compound  symmetry  system  theory  remark  A_iso(⁸⁹Y) [MHz]  anisotropic ⁸⁹Y hyperfine parameter b (A∥ = a + 2b) [MHz]
cubic Y2O3  Ia-3  zinc substituting for yttrium, charge -2, spin 1/2, on the Y site with 6 O at a mean 2.28 Å, about C1 symmetry, nucleus: Y with 6 O at 2.29 to 2.32 Å, 3.12 Å from the atom with the most spin  DD-PBE0 on HSE06 geometries  this charge is never the stable one; the isotropic part lacks core polarization  -26.3  -1.59